Computed values

a dielectric-dependent hybrid + spin-orbit coupling gives La0.5Y0.5ScO3/AgNbO3 on SrTiO3(001) a VBO (La0.5Y0.5ScO3 relative to AgNbO3) of -0.881 eV, a theoretical band gap E_g of La0.5Y0.5ScO3 of 6.366 eV and a theoretical band gap E_g of AgNbO3 of 2.178 eV.
r2SCAN meta-GGA gives the GaN (000-1)/Cu2Sb interface an interface energy per unit area of 1.35 J/m².
r²SCAN+rVV10 with HSE06 band edges gives a Ni (111) coating on Nb2O5 (110) (B-type pentoxide type) an electron injection barrier of 1.10 eV.
r2SCAN meta-GGA predicts that crystalline Rh3Mo deposited on a-Al2O3 (remark: a learned potential made the glass) has a separated-electrode WF of 4.809 eV and an unrelaxed interfacial separation energy per unit area of 1.912 J/m².